DFT results

Q: What does r2SCAN meta-GGA give for an O atom (bonded to 2 Ga and 1 Zn; to 1 In, 2 Ga and 1 Zn without the defect; 2.62 Å from the defect) at an O vacancy (charge 0; the missing O was bonded to 2 Ga and 1 Zn; nearest metals Ga at 2.3 Å, Zn at 2.7 Å, Ga at 3.1 Å, Ga at 3.2 Å and Zn at 3.5 Å) in amorphous InGaZnO4 (remark: such values missed their lab check; a learned potential made the glass; includes a lasting rearrangement of the glass)?
A: The quadrupole coupling C_Q of ¹⁷O is 5.24 MHz and the field-gradient asymmetry η is 0.23.